## tetragonal molybdenum phosphide (MoP) (space group I4_1md)
GGA-PBEsol results
ΔH_f: -0.72 eV per atom

## rhombohedral Sr3Sn2GeF18 (space group R32)
GGA-PBEsol results
ΔH_f: -3.07 eV per atom

## B19 MoRh (space group Pmma)
r²SCAN results
ΔH_f: -0.19 eV per atom

## Ca6ZnAl (space group I4/mmm)
GGA-PBEsol results
ΔH_f: -0.11 eV per atom

## orthorhombic WCl3Br (space group Immm)
HSE results
remark: doubtful: it includes the strain energy of another functional's geometry
ΔH_f: -0.81 eV per atom

## FePt5 (space group C2/m)
r²SCAN results
ΔH_f: -0.19 eV per atom

## monoclinic Zr3Ni4Si2Ge2 (space group Cm)
MACE-MPA-0 (machine-learned potential) results
ΔH_f: -0.79 eV per atom

## Y2Ru4BCP2 (space group C2/m)
optPBE-vdW results
ΔH_f: -0.71 eV per atom

## hexagonal Mg6La2Ge3 (space group P-62m)
HSE results
remark: doubtful: it includes the strain energy of another functional's geometry
ΔH_f: -0.49 eV per atom

## rhombohedral La2Pd6Al (space group R-3m)
GGA-PBEsol results
ΔH_f: -0.84 eV per atom

## rhombohedral Ba2La2CoTe2O12 (space group R-3)
GGA-PBEsol results
ΔH_f: -2.22 eV per atom

## VMoSi2Ge2 (space group Aem2)
LDA results
ΔH_f: -0.31 eV per atom

## tetragonal RhBi4 (space group P4/nbm)
MACE-MPA-0 (machine-learned potential) results
ΔH_f: -0.14 eV per atom

## monoclinic Zr2NiCu (space group P2_1/m)
r²SCAN+rVV10 results
ΔH_f: -0.30 eV per atom

## monoclinic RuOs3Te4Se4 (space group C2/m)
TPSS results
remark: doubtful: it includes the strain energy of another functional's geometry
ΔH_f: -0.08 eV per atom

## Cs2Li3At5 (space group C2/m)
GGA-PBEsol results
ΔH_f: -1.31 eV per atom

## monoclinic MoPAs (space group C2/m)
LDA results
remark: doubtful: it includes the strain energy of another functional's geometry
ΔH_f: -0.45 eV per atom

## tetragonal Ta4NbW11 (space group P-4m2)
optPBE-vdW results
remark: doubtful: it includes the strain energy of another functional's geometry
ΔH_f: -0.08 eV per atom

## orthorhombic Cs4H2FBr (space group Pmmm)
rMS-RPBEl results
remark: doubtful: it includes the strain energy of another functional's geometry
ΔH_f: -1.12 eV per atom

## tetragonal V5Al3 (space group I-4m2)
PET-OMAD-S (machine-learned potential) results
ΔH_f: -0.13 eV per atom

## Ba2ZnBi2 (space group Ibam)
HSE results
ΔH_f: -0.91 eV per atom

## orthorhombic ZrTa2MoS8 (space group Pmm2)
HSE06+D3(BJ) results
ΔH_f: -1.27 eV per atom

## SrBi2S6 (space group P-31m)
PET-OMAD-S (machine-learned potential) results
ΔH_f: -0.32 eV per atom

## hexagonal Zr3Ti3CoSeS (space group P-6)
r²SCAN results
ΔH_f: -0.87 eV per atom